Within DD-PBE0, hydrogen interstitial defect in amorphous In-Ga-Zn oxide of metal composition In:Ga:Zn = 1:2:1 (171-atom sample no. 5) (remark: a learned potential made the glass; not checked against measurements) is found to have a +1/-1 charge-state transition level measured downward from the CBM (each charge at its preferred site, non-hydride configurations excluded at -1) of 0.09 eV and an energy of the conduction band minimum relative to the (+1/-1) transition level, between each charge state's most favourable site of 0.39 eV.
Fluorine in an interstitial position (F_i) in zinc-blende SiGe (an ordered alloy, charge +1, atom: Ge with 1 F at 1.97 Å and 3 Si at 2.37 Å, 2.0 Å from the defect) was studied in PBEsol ΔSCF on r2SCAN geometries (remark: such values missed their lab check; metastable, as the same atoms form a lower defect; one k-point can split like atoms by about 0.3 eV; less sure, as charge may have moved towards the hole), where its Ge 2p BE shift vs. pristine crystal equals 0.93 eV.
an O vacancy with added 2 H near the interface of amorphous HfO2 on amorphous InGa3Zn2O8 (1.4 Å into the amorphous InGa3Zn2O8 from interface 1) was studied in HSE06 (remark: one site in one model; this method missed its lab check), where its isotropic HFCC (115In) of the atom with the largest spin population, charge state +1 equals 2311.3 MHz.
Within rev-vdW-DF2, the CH2 adsorbate on the Si termination of hexagonal MoSi2(10-11) (remark: this method missed its lab check) is found to have an energy of formation from CH4(g) and H2(g) of 0.38 eV.
Within r2SCAN, the Cl_O defect in amorphous InGaZnO4 with a low mass density of 5.24 g cm⁻³ (charge +1, as a chloride ion, with Cl bonded to Zn at 2.36 Å, In at 2.56 Å, Zn at 2.68 Å) (remark: a learned potential made the glass) is found to have a highest local vibrational mode frequency of the defect (harmonic, frozen host) of 252 1/cm and a QTAIM charge of that Cl atom of -0.66 e.
the reaction HCl* + O* → OH* + Cl* on Ni/Si-terminated NiSi(111) was studied in harmonic transition-state theory on rev-vdW-DF2 (remark: this method missed its lab check on barriers), where its log10 of the forward rate coefficient in s⁻¹ per surface site at 200 °C, for unit coverages of the reactants equals 11.7, its log10 of the forward rate coefficient in s⁻¹ per surface site at 300 °C, for unit coverages of the reactants equals 11.6, its log10 of the forward rate coefficient in s⁻¹ per surface site at 400 °C, for unit coverages of the reactants equals 11.6 and its log10 of the reverse reaction rate per site in s⁻¹ at unit coverages and 300 °C equals 0.6.
A Mo atom (in MoO2; bonded to 2 O, and to 3 W of the surface) of the adsorbed product of the step MoO2Cl* → MoO2* + Cl* (earlier: MoO2Cl2 dissociates at its bond to Cl) on uncovered (110) face of tungsten (coverage 0.88 per nm²) was studied in r2SCAN ΔSCF on r2SCAN+rVV10 geometries (remark: not checked against measurements; the product may have lower forms; less sure for a transition metal in a compound), where its Mo 3d5/2 core-electron binding energy shift (ΔCEBE) from Mo attached to 2 O and 2 Cl in an isolated MoO2Cl2 molecule after adding the work function of the surface without adsorbate equals -7.39 eV, its initial-state Mo 3d5/2 binding-energy shift vs. Mo bound to 2 O and 2 Cl in MoO2Cl2(g), with the adsorbate-free surface's work function added equals -3.32 eV and its final-state (screening) part of the Mo 3d5/2 shift (relative to Mo bonded to 2 O and 2 Cl in gaseous MoO2Cl2, after adding the adsorbate-free surface's work function) equals -4.07 eV.
(20-23)[1-210] symmetric tilt grain boundary in hcp Re was studied in r2SCAN (remark: not checked against measurements), where its W_sep equals 5.82 J m-2.
The substitutional-interstitial Ta-H pair (Ta on the Cu site) in Cu (copper) (space group Fm-3m, no. 225) (108-site supercell, 3.21 Å apart, sharing 3 host neighbours, H beside 6 Cu) was studied in r2SCAN (remark: not checked against measurements), where its binding energy (positive for attraction) equals -0.151 eV.
Within transition-state theory on r2SCAN+rVV10, the reaction O-H* + InMe3 → O-InMe2* + CH4 (first ligand exchange) on hydroxylated monoclinic ZrO2(-111), with 4.5 bridging OH per nm² (1.33 nm² cell) (remark: this method missed its lab check on barriers) is found to have a log_10 r for barrier crossing from the gas phase (r in s⁻¹ per unoccupied site, p = 1 Torr, T = 400 °C) of 4.5, a log10 k for the surface reaction of the adsorbed reactant (k in s⁻¹, 100 °C) of 3.9, a log10 k for the surface reaction of the adsorbed reactant (k in s⁻¹, 200 °C) of 5.9, a log10 k for the surface reaction of the adsorbed reactant (k in s⁻¹, 300 °C) of 7.2 and a log10 k for the surface reaction of the adsorbed reactant (k in s⁻¹, 400 °C) of 8.1.
An antimony–sulfur defect pair (Sb_Si–S_Si) in Si (silicon) (charge +1, atom: Sb with 3 Si at 2.55 Å and 1 S at 3.23 Å, part of the defect) was studied in PBEsol ΔSCF on r2SCAN geometries (remark: such values missed their lab check, which had only other elements; one k-point can split like atoms by about 0.3 eV), where its Sb 3d XPS chemical shift vs. Sb on the Si site (q = +1) equals -0.85 eV.
Within r2SCAN+rVV10, SiMe2Cl2 adsorbed on bare Ru(0001) (coverage 0.99 per nm², intact) (remark: this method missed its lab check; at best metastable, as a reacted form is lower in r2SCAN+rVV10) is found to have an energy of adsorption, negative when adsorption is favorable of -0.90 eV.
atomically adsorbed oxygen on bare β-Mo2N(001) (coverage 0.69 per nm²) was studied in vdW-DF2 (remark: the surface is metastable, as it has a lower form), where its d_min(O_ads-Mo_surf) equals 2.03 angstrom.
Within ωB97M-V//ωB97X-D3(BJ), gaseous Ir(acac) (name: (acetylacetonato)iridium) is found to have a ΔE_relax (cation, neutral geometry → cation geometry) of -0.02 eV.
Within harmonic transition-state theory on rev-vdW-DF2, the loss of one H atom from adsorbed CNC(CH3)NC to the Rh(111) surface, leaving CNC(CH2)NC* and H* (remark: this method missed its lab check on barriers) is found to have a 200 °C forward rate constant, log10(k/s⁻¹) of -2.7, a 300 °C forward rate constant, log10(k/s⁻¹) of -0.1, a 400 °C forward rate constant, log10(k/s⁻¹) of 1.7 and a log10 of the reverse reaction rate per site in s⁻¹ at unit coverages and 300 °C of 5.7.
Within rev-vdW-DF2, the reaction Ni(tmeda)(CH3)Cl* + H* → Ni(tmeda)Cl* + CH4* on Al/Ni-terminated NiAl(110) (tmeda: tetramethylethylenediamine) is found to have a transition-state Ni–C bond length for the bond being broken of 2.09 angstrom, a dTS(C-H), forming bond of 1.58 angstrom, an absolute value of the transition-state imaginary frequency, frozen slab of 903 1/cm, a net Bader charge of the adsorbate at the transition state of -0.98 e and a zero-point vibrational energy correction to the forward reaction barrier of 0.02 eV.
Within B2GP-PLYP-D3(BJ)//ωB97X-D3(BJ), the gas-phase ion-pair formation e⁻ + ZnHMe → ZnMe⁺ + H⁻ + e⁻ (remark: not checked against measurements) is found to have a thermochemical reaction threshold ΔE(0 K) of 10.00 eV.
Within ωB97X-D3(BJ), the product complex of the vapor-phase ligand redistribution AlCl3 + Al(C2H5)3 → Al(C2H5)Cl2 + Al(C2H5)2Cl (singlet) is found to have an entropy change from the isolated reactants at 298 K and 1 bar of -174.7 J/(mol K), a r(Cl–Al) for the extra bond linking the two reactants of 2.32 angstrom, a MBO of the extra Cl–Al bond between the two reactants of 0.59 and a q_Hirshfeld (first reactant fragment) of 0.05 e.
Within CCSD(T)//ωB97X-D3(BJ), the gas-phase dissociative ionization e⁻ + TaHF3 → TaF3 + H⁺ + 2 e⁻ (remark: not checked against measurements) is found to have a thermochemical reaction threshold ΔE(0 K) of 16.11 eV.
Within r2SCAN + transition-state theory, V_O in a-In-Ga-Zn-O (In:Ga:Zn = 1:3:2) (168-atom sample no. 5) (remark: a learned potential made the glass; not checked against measurements) is found to have an activation energy Ea for diffusion of the defect with charge +2 between 100 and 400 °C of 1.58 eV and a lg(D0 / cm² s⁻¹), charge state +2, Arrhenius fit over 100–400 °C of -0.7.
Within RPBE, a near-interface Si dangling bond with three O neighbours in SiO2 on the polar 4H-SiC surfaces (4.6 Å into the amorphous SiO2 from interface 1, the Si face, (0001), of 4H-SiC against SiO2, total charge 0, reaction: Si-Cl + H2O → Si-OH + HCl) (remark: one path at one site in one model; an end point may not be fully relaxed; the path dips below its end; the products have a lower arrangement; not checked against measurements) is found to have a final-state energy EFS measured from the neutral passivated site and gas-phase H2O at infinite separation of 0.56 eV.
A Cl atom (bonded to B) of intact adsorbed BCl3 on Ir(111) slab with a p(2×2) array of O adatoms in threefold fcc positions (¼ monolayer) (coverage 0.98 per nm²) was studied in r2SCAN ΔSCF on r2SCAN+rVV10 geometries (remark: not checked against measurements; partly dissociated, with a bond stretched by over 18%; a bond of the surface opens), where its ΔEB(Cl 2p3/2) relative to B-bonded Cl in BCl3 gas with the surface's pre-adsorption work function added equals -2.72 eV, its initial-state term of ΔEB(Cl 2p3/2) relative to Cl attached to B in BCl3 gas, after adding the work function Φ of the adsorbate-free surface equals -0.83 eV and its final-state contribution to the Cl 2p3/2 core-level shift relative to Cl bonded to B in gas-phase BCl3, with the work function of the adsorbate-free surface added equals -1.89 eV.
Within PBE0-D3(BJ)//ωB97X-D3(BJ), the reaction CH2FCN(g) → CH2CN(g) + F(g) (parent molecule: fluoroacetonitrile) (remark: not checked against measurements) is found to have a bond dissociation energy D_0 of 4.03 eV.
Within r2SCAN, a Zn atom (bonded to 4 O; to 5 O without the defect; 2.54 Å from the defect) at interstitial H (charge -1; as a hydroxyl; nearest metals Zn at 2.5 Å, Ga at 2.6 Å, In at 2.8 Å, In at 2.9 Å and In at 3.0 Å) in amorphous In-Ga-Zn-O (In:Ga:Zn = 2:3:1) (remark: such values missed their lab check; a learned potential made the glass; metals trap two of the electrons, and in HSE06 such forms are almost never as stable as charge +1; includes a lasting rearrangement of the glass; the sign means little, as η is near 1) is found to have a ⁶⁷Zn quadrupolar coupling constant C_Q of 22.2 MHz and a quadrupole asymmetry parameter η of 0.96.